DFT results

Compound; Space group; Case; Functional; Remark; Isotropic ⁴⁵Sc hyperfine coupling a [MHz]; Axial ⁴⁵Sc hyperfine coupling b (A∥ = a + 2b) [MHz]
monoclinic HfO2; P21/c; S on O's site next to Sc on Hf's site, charge 0, spin 1/2, on the O site with 3 Hf at a mean 2.08 Å, about C1 symmetry, nucleus: Sc with 6 O at 2.06 to 2.39 Å and 1 S at 2.41 Å, part of the defect, 2.41 Å from the atom with the most spin; HSE06; "transition-metal guests' couplings missed their lab check; this charge is never the stable one"; 11.3; 4.83